DFT results

| Compound | Case | Functional | Remark | Result |
|---|---|---|---|---|
| amorphous HfO2 with 6.7 OH per nm² | bis(2,4-dimethylpentadienyl)ruthenium adsorbed, 1.19 nm² cell | transition-state theory on HSE06-D3(BJ)//r2SCAN+rVV10 | not checked against measurements; one patch of a glass that a learned potential made | activation energy of non-dissociative desorption at 250 °C (Arrhenius) 1.60 eV; log10(k_des/s⁻¹) for molecular desorption at 150 °C -1.2; log10(k_des/s⁻¹) for molecular desorption at 250 °C 2.4; log10(k_des/s⁻¹) for molecular desorption at 350 °C 4.9; log10(k_des/s⁻¹) for molecular desorption at 450 °C 6.7 |
| amorphous SiO2 surface bearing 4.1 OH groups per nm² | Mo(CO)6 adsorbed on a full inhibitor layer of butanoic acid (bound by nPrCOOH + OH* → C4H7O2* + H2O; 3.4 per nm²), surface cell area 1.45 nm² | transition-state theory on r2SCAN+rVV10 | not checked against measurements; one patch of a glass that a learned potential made; the slab has a lower form; with estimated vibrations | activation energy of non-dissociative desorption at 250 °C (Arrhenius) 0.43 eV; log10 A (s⁻¹), molecular desorption, 250 °C 16.4; log10(k_des/s⁻¹) for molecular desorption at 150 °C 11.3; log10(k_des/s⁻¹) for molecular desorption at 250 °C 12.3; log10(k_des/s⁻¹) for molecular desorption at 350 °C 12.9 |
| a-Si3N4 with 4.3 NH2/nm² and 4.3 NH/nm² | bis(ethylcyclopentadienyl)ruthenium adsorbed on a full inhibitor layer of acetic acid (bound by AcOH + NH2* → C2H3O2* + NH3; 4.3 per nm²), less one molecule per cell,, surface cell area 1.16 nm² | transition-state theory on optB88-vdW//r2SCAN+rVV10 | not checked against measurements; one patch of a glass that a learned potential made; the slab has a lower form; with estimated vibrations | activation energy of non-dissociative desorption at 250 °C (Arrhenius) 1.04 eV; log10(k_des/s⁻¹) for molecular desorption at 150 °C 5.9; log10(k_des/s⁻¹) for molecular desorption at 250 °C 8.2; log10(k_des/s⁻¹) for molecular desorption at 350 °C 9.8 |
| clean tungsten (110) surface | tetraisopropoxohafnium adsorbed on a full inhibitor layer of acetylacetone (enol) (bound by Hacac → C5H7O2* + ½ H2; 2.7 per nm²), less one molecule per cell,, surface cell area 1.48 nm² | transition-state theory on optB88-vdW//r2SCAN+rVV10 | not checked against measurements; with estimated vibrations | activation energy of non-dissociative desorption at 250 °C (Arrhenius) 1.47 eV; log10(k_des/s⁻¹) for molecular desorption at 150 °C 5.1; log10(k_des/s⁻¹) for molecular desorption at 250 °C 8.5; log10(k_des/s⁻¹) for molecular desorption at 350 °C 10.7 |
| amorphous Al2O3 with 7.2 OH per nm² | Si2H6 adsorbed, 1.11 nm² cell | transition-state theory on HSE06-D3(BJ)//r2SCAN+rVV10 | not checked against measurements; includes a surface proton's move; one patch of a glass that a learned potential made; the slab has a lower form | activation energy of non-dissociative desorption at 250 °C (Arrhenius) 0.64 eV; log10(k_des/s⁻¹) for molecular desorption at 150 °C 8.3; log10(k_des/s⁻¹) for molecular desorption at 250 °C 9.8; log10(k_des/s⁻¹) for molecular desorption at 350 °C 10.8; log10(k_des/s⁻¹) for molecular desorption at 450 °C 11.4 |
| clean ruthenium (0001) surface | bis(ethylcyclopentadienyl)ruthenium adsorbed on a full inhibitor layer of aniline (bound by aniline → C6H6N* + ½ H2; 1.9 per nm²), surface cell area 1.57 nm² | transition-state theory on r2SCAN+rVV10 | not checked against measurements; with estimated vibrations | activation energy of non-dissociative desorption at 250 °C (Arrhenius) 0.92 eV; log10 A (s⁻¹), molecular desorption, 250 °C 18.2; log10(k_des/s⁻¹) for molecular desorption at 150 °C 7.2; log10(k_des/s⁻¹) for molecular desorption at 250 °C 9.3; log10(k_des/s⁻¹) for molecular desorption at 350 °C 10.8 |
| clean TiN(100) | acetic acid adsorbed, surface cell area 1.16 nm² | transition-state theory on optB88-vdW//r2SCAN+rVV10 | not checked against measurements; its electronic state is in doubt | activation energy of non-dissociative desorption at 250 °C (Arrhenius) 1.07 eV; log10(k_des/s⁻¹) for molecular desorption at 150 °C 4.4; log10(k_des/s⁻¹) for molecular desorption at 250 °C 6.8; log10(k_des/s⁻¹) for molecular desorption at 350 °C 8.5; log10(k_des/s⁻¹) for molecular desorption at 450 °C 9.6 |